Simulation summary

## Si-H bond cleavage in Si(GeH3)(SiH3)2-H (a cluster model of SiGe) by F⁻ in aqueous solution, explicit solvation by 3 further H2O, 1 mol dm⁻³ etchant, by an associative mechanism
ωB97M-V/C-PCM//B3LYP-D4 results
remark: this method missed its lab check
relative Gibbs energy of the pre-reactive complex (25 °C, separated reactants as zero): 45.8 kJ mol⁻¹
G_rel of the 1st TS (forming Si–F bond, 25 °C, zero at separated reactants): 52.2 kJ mol⁻¹
ΔG(separated reactants → intermediate adduct) at 25 °C: 41.9 kJ mol⁻¹
G(TS2) − G(separated reactants) for the Si–H bond-breaking and H-transfer step at 25 °C: 130.0 kJ mol⁻¹
ΔGPC relative to isolated reactants (T = 25 °C): -18.8 kJ mol⁻¹

## cleavage of the Si–N bond of the silicon nitride cluster model Si(OH)3-NHSi(OH)3 by HF in aqueous solution, explicit solvation by 3 further H2O, 1 mol dm⁻³ etchant, by an associative mechanism
PBE0-D3(BJ)/SMD//B3LYP-D4 results
remark: this method missed its lab check
relative Gibbs energy of the pre-reactive complex (25 °C, separated reactants as zero): 13.6 kJ mol⁻¹
G_rel of the 1st TS (forming Si–F bond, 25 °C, zero at separated reactants): 44.9 kJ mol⁻¹
ΔG(separated reactants → intermediate adduct) at 25 °C: -13.2 kJ mol⁻¹
Gibbs free energy of TS2 (Si–N bond cleavage) relative to the separated reactants at 25 °C: -3.2 kJ mol⁻¹
ΔGPC relative to isolated reactants (T = 25 °C): -45.3 kJ mol⁻¹

## aqueous cleavage of the Si-O bond of Si(OCH3)2(CH2OC(O)(CH2CH2CH3))-OCH3 by OH⁻, explicit solvation by 3 further H2O, 1 mol dm⁻³ etchant, by an associative mechanism
PBE0-D3(BJ)/SMD//B3LYP-D4 results
remark: this method missed its lab check
relative Gibbs energy of the pre-reactive complex (25 °C, separated reactants as zero): 34.4 kJ mol⁻¹
Gibbs free energy of the first transition state (Si-O bond formation and H transfer) relative to the separated reactants at 25 °C: 69.9 kJ mol⁻¹
ΔG(separated reactants → intermediate adduct) at 25 °C: 20.0 kJ mol⁻¹
ΔG(separated reactants → TS2) for Si–O bond cleavage with transfer of hydrogen at 25 °C: 39.4 kJ mol⁻¹
ΔGPC relative to isolated reactants (T = 25 °C): -16.5 kJ mol⁻¹

## Si–C bond cleavage in the SiC or SiCO cluster model SiF3-CH2SiH3 by HF in aqueous solution, explicit solvation by 3 further H2O, 1 mol dm⁻³ etchant, by an associative mechanism
PBE0-D3(BJ)/SMD//B3LYP-D4 results
remark: this method missed its lab check
relative Gibbs energy of the pre-reactive complex (25 °C, separated reactants as zero): 31.0 kJ mol⁻¹
Gibbs free energy of the first transition state (Si-F bond formation and H transfer) relative to the separated reactants at 25 °C: 43.0 kJ mol⁻¹
ΔG(separated reactants → intermediate adduct) at 25 °C: 17.6 kJ mol⁻¹
Gibbs energy of the second transition state relative to the separated reactants (Si-O forms, Si-C breaks and 2 H transfers, 25 °C): 139.4 kJ/mol
ΔGPC relative to isolated reactants (T = 25 °C): -55.1 kJ mol⁻¹

## Si–N bond cleavage in the silicon oxynitride cluster model Si(OSiH3)2(NH2)-NHSiH3 by HF in aqueous solution, explicit solvation by 3 further H2O, 1 mol dm⁻³ etchant, by an associative mechanism
LC-ωPBE-D3(BJ)/SMD//B3LYP-D4 results
remark: this method missed its lab check
relative Gibbs energy of the pre-reactive complex (25 °C, separated reactants as zero): 12.8 kJ mol⁻¹
G_rel of the 1st TS (forming Si–F bond, 25 °C, zero at separated reactants): 24.7 kJ mol⁻¹
relative Gibbs energy of intermediate 1 (adduct, 25 °C, separated reactants = 0): -26.8 kJ mol⁻¹
relative free energy of TS2 at 25 °C (Si-O bond formation, separated reactants taken as zero): 18.2 kJ mol⁻¹
relative free energy at 25 °C of the adduct formed as the second intermediate, with the sum of the isolated reactants set to zero: 8.2 kJ mol⁻¹
free energy at 25 °C of the third activated complex (2 hydrogen transfers) with the separated reactants taken as zero: 19.6 kJ mol⁻¹

## Zr–O bond scission in Zr(OH)2F-OZr(OH)3, a molecular model of ZrO2, via acidic hydrolysis with H3O⁺ in water, microsolvated by 3 additional H2O, c(etchant) = 1 mol/L, bond hydrolysis
r2SCAN-D4/SMD//B3LYP-D4 results
remark: this method missed its lab check; includes the metal's uptake of water; the metal may hold too few waters; forms with a further bridge, which can be much lower, were left out
relative Gibbs energy of the pre-reactive complex (25 °C, separated reactants as zero): -103.7 kJ mol⁻¹
free energy barrier to Zr–O bond breaking measured from the isolated reactants at 25 °C: -49.6 kJ mol⁻¹
ΔGPC relative to isolated reactants (T = 25 °C): -74.1 kJ mol⁻¹

## the aqueous oxidation of the Si-Si bond of Si(SiH3)F2-SiH3 (a cluster model of silicon) by H2O2 with HCl, 3 further explicit waters, etchant at 1 mol/L, its parts already together, multistep oxidation
ωB97M-V/SMD//B3LYP-D4 results
remark: this method missed its lab check
relative Gibbs energy of the pre-reactive complex (25 °C, separated reactants as zero): 18.1 kJ mol⁻¹
ΔG(separated reactants → intermediate adduct) at 25 °C: 53.6 kJ mol⁻¹
TS2 free energy relative to the sum of the isolated reactants (Si-O forms as Si-Si and O-O break with H transfer, T = 25 °C): 77.0 kJ mol⁻¹
ΔGPC relative to isolated reactants (T = 25 °C): -544.2 kJ mol⁻¹

## aqueous cleavage of the Si-H bond of Si(SiH3)3-H (a cluster model of silicon) by two HF, with 3 extra waters treated explicitly, 1 mol L⁻¹ preassembled etchant, direct pathway involving no adduct
LC-ωPBE-D3(BJ)/SMD//B3LYP-D4 results
remark: this method missed its lab check
relative Gibbs energy of the pre-reactive complex (25 °C, separated reactants as zero): 32.6 kJ mol⁻¹
activation free energy ΔG‡ for Si–H scission with Si–F bond formation and 5 H transfers at 25 °C (referenced to infinitely separated reactants): 105.2 kJ mol⁻¹
ΔGPC relative to isolated reactants (T = 25 °C): -10.4 kJ mol⁻¹

## aqueous-phase scission of the gallium–arsenic bond in GaCl2(H2O)-AsH2 (a molecular model for GaAs) by HBr, explicit solvation by 3 extra waters, 1 molar etchant in preassociated form, bond from metal to entering group formed first
r2SCAN-D4/SMD//B3LYP-D4 results
remark: this method missed its lab check; includes the metal's uptake of water; the metal may hold too few waters
relative Gibbs energy of the pre-reactive complex (25 °C, separated reactants as zero): 7.8 kJ mol⁻¹
free energy of activation for step 1 (hydrogen transfer) relative to the separate reactants at 25 °C: 33.6 kJ mol⁻¹
Gibbs energy of the first intermediate relative to the separated reactants (with the bond whole and no new group other than water on the metal, 25 °C): 15.4 kJ/mol
relative free energy of TS2 at 25 °C (Ga-Br bond formation, separated reactants taken as zero): 35.0 kJ mol⁻¹
relative free energy of the bond-intact second intermediate bearing a new non-aqua ligand on the metal (25 °C, sum of isolated reactants set to zero): 13.8 kJ mol⁻¹
ΔGPC relative to isolated reactants (T = 25 °C): -16.5 kJ mol⁻¹

## the aqueous oxidation of the In-Sb bond of In(OH)2(H2O)-SbH2 (a cluster model of InSb) by H2O2, 3 further explicit waters, etchant at 1 mol/L, multistep oxidation
ωB97M-V/SMD//B3LYP-D4 results
remark: this method missed its lab check; includes the metal's uptake of water; the metal may hold too few waters
relative Gibbs energy of the pre-reactive complex (25 °C, separated reactants as zero): -5.7 kJ mol⁻¹
Gibbs energy change at 25 °C on going from the separated reactants to transition state 1 (In-O formation accompanied by 2 H transfers): 24.8 kJ mol⁻¹
G_rel of the intermediate after coordination of a new non-water ligand to the metal and before bond cleavage (25 °C, reference: separated reactants): -5.6 kJ mol⁻¹
ΔGPC relative to isolated reactants (T = 25 °C): -291.0 kJ mol⁻¹

## hydrolysis of the Ge–O bond of Ge(OH)3-OSi(OH)3 (a cluster model of SiGe oxide) in aqueous solution, microsolvated by 3 additional waters, in pure water, associative channel
PBE0-D3(BJ)/SMD//B3LYP-D4 results
remark: this method missed its lab check
relative Gibbs energy of the pre-reactive complex (25 °C, separated reactants as zero): -0.8 kJ mol⁻¹
relative Gibbs energy of intermediate 1 (adduct, 25 °C, separated reactants = 0): 19.7 kJ mol⁻¹
relative free energy at 25 °C of the adduct formed as the second intermediate, with the sum of the isolated reactants set to zero: 44.4 kJ mol⁻¹
Gibbs free energy change for forming the third intermediate (adduct) from the isolated reactants at 25 °C: 38.0 kJ mol⁻¹
ΔGPC relative to isolated reactants (T = 25 °C): 5.9 kJ mol⁻¹

## aqueous cleavage of the Si-N bond of Si(NH2)2F-NHSiH3 (a cluster model of silicon nitride) by H2O2 (keeping its O-O bond), explicit solvation by 3 further H2O, 1 mol dm⁻³ etchant, by an associative mechanism
ωB97M-V/C-PCM//B3LYP-D4 results
remark: this method missed its lab check
relative Gibbs energy of the pre-reactive complex (25 °C, separated reactants as zero): 22.6 kJ mol⁻¹
G_rel of the 1st TS (forming Si–O bond, 25 °C, zero at separated reactants): 49.6 kJ mol⁻¹
relative Gibbs energy of intermediate 1 (adduct, 25 °C, separated reactants = 0): 35.6 kJ mol⁻¹
relative free energy at 25 °C of the adduct formed as the second intermediate, with the sum of the isolated reactants set to zero: 64.3 kJ mol⁻¹
Gibbs free energy change for forming the third intermediate (adduct) from the isolated reactants at 25 °C: -14.0 kJ mol⁻¹
free energy ΔG of the fourth reaction intermediate referenced to infinitely separated reactants (adduct, 25 °C): 11.5 kJ mol⁻¹

## aqueous-phase HF2⁻ attack cleaving the Si–O linkage of a Si(OH)3-OAs(OH)2 cluster representing arsenic-doped oxide, explicit solvation by 3 further H2O, 1 mol dm⁻³ etchant, by an associative mechanism
ωB97M-V/C-PCM//B3LYP-D4 results
remark: this method missed its lab check
relative Gibbs energy of the pre-reactive complex (25 °C, separated reactants as zero): 15.6 kJ mol⁻¹
Gibbs free energy of the first transition state (Si-F bond formation and H transfer) relative to the separated reactants at 25 °C: 45.9 kJ mol⁻¹
relative Gibbs energy of intermediate 1 (adduct, 25 °C, separated reactants = 0): 22.5 kJ mol⁻¹
ΔG(separated reactants → TS2) at 25 °C (H transfer): 31.5 kJ mol⁻¹
relative free energy at 25 °C of the adduct formed as the second intermediate, with the sum of the isolated reactants set to zero: 28.2 kJ mol⁻¹
Gibbs free energy of TS3 (Si-O bond cleavage) relative to the separated reactants at 25 °C: 25.2 kJ mol⁻¹

## the aqueous cleavage of the Si-H bond of Si(OSiH3)(SiH3)2-H (a cluster model of silicon's native oxide) by water, 3 further explicit waters, in pure water, associative path
LC-ωPBE-D3(BJ)/SMD//B3LYP-D4 results
remark: this method missed its lab check
relative Gibbs energy of the pre-reactive complex (25 °C, separated reactants as zero): 24.3 kJ mol⁻¹
ΔG(separated reactants → intermediate adduct) at 25 °C: 90.2 kJ mol⁻¹
G(TS2) − G(separated reactants) for the Si–H bond-breaking and H-transfer step at 25 °C: 93.9 kJ mol⁻¹
ΔGPC relative to isolated reactants (T = 25 °C): -57.5 kJ mol⁻¹

## H3PO4-promoted Si–N hydrolysis of the silicon nitride model cluster Si(NHSiH3)(NH2)2-NH2 in water, explicit solvation by 3 further H2O, 1 mol dm⁻³ etchant, by an associative mechanism
ωB97M-V/C-PCM//B3LYP-D4 results
remark: this method missed its lab check
relative Gibbs energy of the pre-reactive complex (25 °C, separated reactants as zero): -4.9 kJ mol⁻¹
G_rel of the 1st TS (forming Si–O bond, 25 °C, zero at separated reactants): 21.7 kJ mol⁻¹
relative Gibbs energy of intermediate 1 (adduct, 25 °C, separated reactants = 0): 2.3 kJ mol⁻¹
relative free energy at 25 °C of the adduct formed as the second intermediate, with the sum of the isolated reactants set to zero: -41.3 kJ mol⁻¹
Gibbs free energy of TS3 (Si-N bond cleavage) relative to the separated reactants at 25 °C: -21.3 kJ mol⁻¹
ΔGPC relative to isolated reactants (T = 25 °C): -52.6 kJ mol⁻¹

## rupture of the Si–N bond of Si(OH)3-NH2 (a molecular model of silicon nitride) by the HF2⁻ anion together with the NH4⁺ cation in water, associative mechanism, 3 additional explicit waters, preformed etchant complex at 1 mol/L
ωB97M-V/C-PCM//B3LYP-D4 results
remark: this method missed its lab check
relative Gibbs energy of the pre-reactive complex (25 °C, separated reactants as zero): 4.8 kJ mol⁻¹
G_rel of the 1st TS (forming Si–F bond, 25 °C, zero at separated reactants): 23.4 kJ mol⁻¹
ΔG(separated reactants → intermediate adduct) at 25 °C: -29.9 kJ mol⁻¹
Gibbs free energy of TS2 (Si–N bond cleavage) relative to the separated reactants at 25 °C: -18.2 kJ mol⁻¹
ΔGPC relative to isolated reactants (T = 25 °C): -39.6 kJ mol⁻¹

## acetic acid-assisted cleavage of the Si-Si bond in the Si model cluster Si(SiH3)(OH)2-SiH3 by HF in water, associative mechanism, 3 additional explicit waters, preformed etchant complex at 1 mol/L
ωB97M-V/SMD//B3LYP-D4 results
remark: this method missed its lab check
relative Gibbs energy of the pre-reactive complex (25 °C, separated reactants as zero): 16.3 kJ mol⁻¹
G_rel of the 1st TS (forming Si–F bond, 25 °C, zero at separated reactants): 44.0 kJ mol⁻¹
ΔG(separated reactants → intermediate adduct) at 25 °C: 36.6 kJ mol⁻¹
Gibbs energy at 25 °C of the second activated complex (Si–Si bond scission and 2 hydrogen transfers) taking the separated reactants as zero: 66.8 kJ mol⁻¹
ΔGPC relative to isolated reactants (T = 25 °C): -122.0 kJ mol⁻¹

## the aqueous oxidation of the Si-C bond of SiF3-CH3 (a cluster model of a low-k organosilicate) by H2O2, 3 further explicit waters, etchant at 1 mol/L, multistep oxidation
DLPNO-CCSD(T)/CBS//B3LYP-D4 plus ωB97M-V/SMD solvation results
remark: this method missed its lab check
relative Gibbs energy of the pre-reactive complex (25 °C, separated reactants as zero): 31.6 kJ mol⁻¹
ΔG(separated reactants → intermediate adduct) at 25 °C: 64.8 kJ mol⁻¹
Gibbs energy of the second transition state relative to the separated reactants (C-O forms, Si-C breaks and O-O breaks, 25 °C): 135.4 kJ/mol
ΔGPC relative to isolated reactants (T = 25 °C): -304.0 kJ mol⁻¹

## Ge-H bond cleavage in Ge(SiH3)(OH)2-H (a cluster model of SiGe) by F⁻ in aqueous solution, explicit solvation by 3 further H2O, 1 mol dm⁻³ etchant, by an associative mechanism
ωB97M-V/C-PCM//B3LYP-D4 results
remark: this method missed its lab check
relative Gibbs energy of the pre-reactive complex (25 °C, separated reactants as zero): 19.0 kJ mol⁻¹
G_rel of the 1st TS (forming Ge–F bond, 25 °C, zero at separated reactants): 37.2 kJ mol⁻¹
relative Gibbs energy of intermediate 1 (adduct, 25 °C, separated reactants = 0): 26.3 kJ mol⁻¹
G(INT2) − G(separated reactants) at 25 °C (bond broken, new group on the center): 122.2 kJ mol⁻¹
ΔGPC relative to isolated reactants (T = 25 °C): -7.7 kJ mol⁻¹

## silicon–hydrogen bond hydrolysis by liquid water for silicon modeled as a Si(SiH3)F2-H cluster, microsolvated by 3 additional waters, in pure water, associative channel
ωB97M-V/SMD//B3LYP-D4 results
remark: this method missed its lab check
relative Gibbs energy of the pre-reactive complex (25 °C, separated reactants as zero): 17.8 kJ mol⁻¹
Gibbs energy change at 25 °C on going from the separated reactants to transition state 1 (Si-O formation accompanied by 2 H transfers): 47.7 kJ mol⁻¹
ΔG(separated reactants → intermediate adduct) at 25 °C: 24.9 kJ mol⁻¹
G(TS2) − G(separated reactants) for the Si–H bond-breaking and H-transfer step at 25 °C: 64.4 kJ mol⁻¹
ΔGPC relative to isolated reactants (T = 25 °C): -81.0 kJ mol⁻¹

## aqueous cleavage of the Hf-N bond of Hf(NH2)3-NHHf(NH2)3 (a cluster model of a nitrogen-rich nitride of Hf) by H2O2 (keeping its O-O bond), 3 additional explicit water molecules, 1 M etchant, pathway in which the metal first binds the incoming group
ωB97M-V/C-PCM//B3LYP-D4 results
remark: this method missed its lab check; includes the metal's uptake of water; the metal may hold too few waters; forms with a further bridge, which can be much lower, were left out
relative Gibbs energy of the pre-reactive complex (25 °C, separated reactants as zero): -292.2 kJ mol⁻¹
G_rel of the 1st TS (forming Hf–O bond, 25 °C, zero at separated reactants): -288.2 kJ mol⁻¹
G(first intermediate) − G(separated reactants) at 25 °C (intermediate with the bond intact and a new non-water group on the metal): -386.3 kJ mol⁻¹
relative free energy of TS2 at 25 °C (Hf-O bond formation, separated reactants taken as zero): -341.8 kJ mol⁻¹
relative free energy of the bond-intact second intermediate bearing a new non-aqua ligand on the metal (25 °C, sum of isolated reactants set to zero): -464.5 kJ mol⁻¹
ΔGPC relative to isolated reactants (T = 25 °C): -395.6 kJ mol⁻¹

## F⁻-induced scission of the Y–O bond of Y(OH)2(H2O)-OSi(OH)3 (a model cluster for Y silicate) in water, 3 additional explicit water molecules, 1 M etchant, pathway in which the metal first binds the incoming group
ωB97M-V/SMD//B3LYP-D4 results
remark: this method missed its lab check; includes the metal's uptake of water; the metal may hold too few waters; forms with a further bridge, which can be much lower, were left out
relative Gibbs energy of the pre-reactive complex (25 °C, separated reactants as zero): -40.2 kJ mol⁻¹
G_rel of the 1st TS (forming Y–F bond, 25 °C, zero at separated reactants): -8.8 kJ mol⁻¹
G(first intermediate) − G(separated reactants) at 25 °C (intermediate with the bond intact and a new non-water group on the metal): -53.4 kJ mol⁻¹
Gibbs free energy of TS2 (2 H transfers) relative to the separated reactants at 25 °C: -27.2 kJ mol⁻¹
relative free energy of the bond-intact second intermediate bearing a new non-aqua ligand on the metal (25 °C, sum of isolated reactants set to zero): -30.5 kJ mol⁻¹
ΔGPC relative to isolated reactants (T = 25 °C): -12.0 kJ mol⁻¹

## aqueous scission of the boron–nitrogen bond in B(OH)2-NHSiH3 (a molecular model for SiBN) by HF in the presence of H3O⁺, associative mechanism, 3 additional explicit waters, preformed etchant complex at 1 mol/L
DLPNO-CCSD(T)/CBS//B3LYP-D4 plus ωB97M-V/SMD solvation results
remark: this method missed its lab check
relative Gibbs energy of the pre-reactive complex (25 °C, separated reactants as zero): 25.7 kJ mol⁻¹
Gibbs free energy of the first transition state (B-F bond formation and H transfer) relative to the separated reactants at 25 °C: 38.2 kJ mol⁻¹
ΔG(separated reactants → intermediate adduct) at 25 °C: -17.2 kJ mol⁻¹
Gibbs free energy of TS2 (B–N bond cleavage) relative to the separated reactants at 25 °C: 10.2 kJ mol⁻¹
ΔGPC relative to isolated reactants (T = 25 °C): -41.2 kJ mol⁻¹

## the aqueous cleavage of the Ge-H bond of Ge(GeH3)(OH)2-H (a cluster model of germanium) by HF, 3 further explicit waters, etchant at 1 mol/L, associative path
LC-ωPBE-D3(BJ)/SMD//B3LYP-D4 results
remark: this method missed its lab check
relative Gibbs energy of the pre-reactive complex (25 °C, separated reactants as zero): 20.5 kJ mol⁻¹
ΔG(separated reactants → intermediate adduct) at 25 °C: 65.2 kJ mol⁻¹
G(TS2) − G(separated reactants) for the Ge–H bond-breaking and H-transfer step at 25 °C: 124.9 kJ mol⁻¹
ΔGPC relative to isolated reactants (T = 25 °C): -9.8 kJ mol⁻¹